Computed values

| formula | symmetry | case | functional | remark | energy of formation [eV] |
|---|---|---|---|---|---|
| NbMoN2 | P-6m2 | neutral Mo-on-Nb antisite, 36-atom cell, from the pure elements | SevenNet-l3i5 (machine-learned potential) | - | 0.77 |
| Ge2As2Te5 | P-3m1 | neutral As vacancy, 36-atom cell, from the pure elements | LDA | doubtful: it includes the strain energy of another functional's geometry | 0.93 |
| Ga4Al2P3As3 | P3m1 | neutral P antisite on the As site (site 3 of 3), 36-atom cell, from the pure elements | PBEsol | - | -0.21 |
| SnGe5Se6 | Pm | neutral Se interstitial, 24-atom cell, from the pure elements | PBEsol | doubtful | 1.82 |
| cubic ZnIn2S4 | - | neutral S monovacancy, 28-atom cell, from the pure elements | PBE+D3(BJ) | doubtful: it includes the strain energy of another functional's geometry | 2.81 |
| MgAu2Al | P6_3/mmc | neutral Mg self-interstitial, 32-atom cell, from the pure elements | r²SCAN | doubtful: it includes the strain energy of another functional's geometry | 0.49 |
| cubic BP | - | neutral B antisite on the P site, 54-atom cell, B-rich | r²SCAN | doubtful | 2.49 |
| Al3AsSb2 | Imm2 | neutral Sb antisite on the As site, 30-atom cell, from the pure elements | LDA | - | 0.64 |